First-principles data

perovskite SrZrO3 supercell of 8 formula units with 1 Zr replaced by Al and 1 H added interstitially, most favorable arrangement found, cell and ions relaxed, space group P1, referred to pseudo-cubic axes a ≤ b ≤ c by GGA-PBEsol (remark: not checked against measurements; includes local shifts around the defects) -> mean polar displacement of Zr along a 0.014 Å, mean polar displacement of Zr along b 0.004 Å, mean polar displacement of Zr along c 0.005 Å
perovskite (SrZrO3)_8 cell with Bi occupying 1 and Na occupying 1 of the Sr positions, Pm-symmetry configuration, lowest in energy of those found, stress σ = 0, pseudocubic directions with c ≥ b ≥ a by DFT-LDA (remark: not checked against measurements; functionals give different space groups; includes local shifts around the defects) -> mean polar displacement of Zr along a 0.007 Å, mean polar displacement of Zr along b 0.000 Å, mean polar displacement of Zr along c 0.020 Å